First-principles data

NbIr3/CdSe (000-1) Schottky junction
functional: r2SCAN with HSE06 band edges
remark: this method failed its lab check
barrier height ΦBn: 0.38 eV
barrier height ΦBp: 1.03 eV

P4/nmm BiOBr (001)/R-3m SrCN2 (11-20)
functional: r2SCAN+rVV10
work of separation per unit area: 0.25 J/m2
shortest interatomic distance across the interface: 3.22 angstrom
interface dipole Δ: 0.23 eV

InxGa1−xSb (x = 0.1875)/In0.9375Ga0.0625As0.9375Sb0.0625 on GaSb(001)
functional: HSE06 + SOC
conduction band offset of the second layer with respect to the first layer: -0.812 eV
valence band offset of the first layer with respect to the second layer: 0.559 eV
theoretical energy gap of the first layer: 0.425 eV
theoretical energy gap of the second layer: 0.173 eV

amorphous SiO2 with a Be3Ir overlayer
functional: r2SCAN with HSE06 band edges
remark: a learned potential made the glass; doubtful
barrier height ΦBp: 5.491 eV

film of F-43m GaSb (100) on P-4m2 AlInAs2 (001) [zincblende (100)], coincidence cell 4
functional: HSE06
remark: not checked against measurements
valence band offset of the film with respect to the substrate: 0.89 eV
conduction band offset of the film with respect to the substrate: 0.12 eV

F-43m GaSb(100) on F-43m InP(100), fit 2
functional: r2SCAN+rVV10 with HSE06 band edges
remark: this method missed its lab check
conduction band offset of the film with respect to the substrate: 0.27 eV

P-6m2 InSe (0001)/P4_2/nmc HfO2 (101)
functional: r2SCAN+rVV10
work of separation per unit area: 0.29 J/m2
shortest interatomic distance across the interface: 3.11 angstrom
interface dipole Δ: -0.16 eV

MgAl2O4 (001) (spinel structure) covered by Sn (100)
functional: r2SCAN+rVV10
remark: this method failed a lab check: a work of adhesion's change between two substrates
interface separation energy: 0.41 J/m2
Wad (capped at 2γ_metal): 0.41 J/m2
Young–Dupré contact angle: 108 degrees